DFT results

| Compound | System | Method | Remark | Result |
|---|---|---|---|---|
| 4H-SiC | O–vacancy defect pair (O_i–V_Si), at the h site of Si, total magnetic moment 0 μ_B for q = 0 and 1 μ_B for q = -1 | r²SCAN + one-dimensional multiphonon theory with HSE06 coupling | the same atoms are lower as another defect; the spin is unsure; may be a broken-symmetry spin state; from an extrapolated curve; other routes probably dominate; such values missed their lab check badly, and real capture can be far faster | direct multiphonon hole capture cross-section at 300 K, charge state -1 2.5e-20 cm² |
| Si | Si–Ge defect pair (Si_i–Ge_Si), spin state with total moment 1 μB for defect charge +1 and 0 μB for defect charge 0, metastable form of the defect at charge 0 | HSE06 + one-dimensional multiphonon theory | one charge is never the lowest (negative U); it has rearranged away from the named sites; the carrier changes its orbital on the way; one vibration describes it poorly; from an extrapolated curve; other routes probably dominate; such values missed their lab check badly, and real capture can be far faster | direct multiphonon electron capture cross-section at 300 K, charge state +1 4.6e-15 cm²; direct multiphonon electron capture cross-section at 150 K, charge state +1 1.8e-15 cm²; direct multiphonon electron capture cross-section at 450 K, charge state +1 7.7e-15 cm²; C_n (300 K, direct multiphonon capture, defect charge q = +1 before capture) 9.6e-08 cm³/s; local Arrhenius activation energy of the electron-capture cross-section σ_n at about 300 K, trap charge +1 before capture 0.04 eV |